Computed values

| Crystal | Case | Method | Remark | Shortest adsorbate-surface Si-Si bond length [angstrom] |
|---|---|---|---|---|
| atomic Si adsorbed on Si-terminated TaSi2(10-12) precovered with 11.8 Si per nm² | 1.53 nm² cell | rev-vdW-DF2 | the surface itself rearranges | 2.37 |